Calculated properties

Ba₂Cd₂As₃ (C2/m, No. 12), neutral vacant As site (7-fold site), cell size N_atoms = 42 / HSE06 (remark: doubtful) / net spin moment of the cell 1 μB
tiemannite (mercury(II) selenide), Mn dopant on a Hg site, 1/16 substitution / r2SCAN+rVV10 / net spin moment of the cell 4.926 μB / largest spin moment on one atom 4.379 μB
TaVO₅ (P4/nmm, No. 129), neutral vacant vanadium site, cell size N_atoms = 28 / PBEsol / net spin moment of the cell 5 μB
InAlSe₃ (Cc, No. 9), Ti dopant on an In site, 1/6 substitution / rVV10 / net spin moment of the cell 0.926 μB / largest spin moment on one atom 0.684 μB
barium gallate (Ama2, No. 40), neutral vacant Ba site, cell size N_atoms = 42 / SCAN+rVV10 / net spin moment of the cell 2 μB / largest spin moment on one atom 0.650 μB
LiCaAs (P4/nmm, No. 129), neutral Ca antisite on the Li site, cell size N_atoms = 24 / TASK (remark: doubtful: the moment doesn't fit the electron count, so bands are partly filled on this k-mesh) / net spin moment of the cell 0.778 μB / largest spin moment on one atom 0.049 μB
Mn2IrN (P-6m2), Zn substituting for Mn, 1 in 18 / HSE06 (remark: doubtful: the run may have ended in a false, metastable or unconverged electronic or spin state) / net spin moment of the cell 64.25 μB / largest spin moment on one atom 3.833 μB
SrCa₃O₄ (Pm3̄m, No. 221), Lu dopant on a Sr site, 1/4 substitution / HSE06 (remark: doubtful) / net spin moment of the cell 0.000 μB / largest spin moment on one atom 0.000 μB
Ag₂FeSnS₄ (Fmm2, No. 42), Bi dopant on a Sn site, 1/4 substitution / HSE06 (remark: doubtful) / net spin moment of the cell 0.000 μB / largest spin moment on one atom 3.518 μB
InAlAsSb (R3m, No. 160), Sn dopant on a Sb site (next to 1 Al and 3 In), 1/8 substitution / PBEsol (remark: doubtful: the moment doesn't fit the electron count, so bands are partly filled on this k-mesh) / net spin moment of the cell 0.630 μB / largest spin moment on one atom 0.087 μB
Li₆PO₅Cl (F4̄3m, No. 216), neutral vacant Li site, cell size N_atoms = 52 / r2SCAN+D3(BJ) / net spin moment of the cell 1 μB / largest spin moment on one atom 0.800 μB
CsRbAgSb (P2₁/m, No. 11), Ra dopant on a Rb site, 1/8 substitution / r²SCAN (remark: doubtful) / net spin moment of the cell 0.248 μB / largest spin moment on one atom 0.021 μB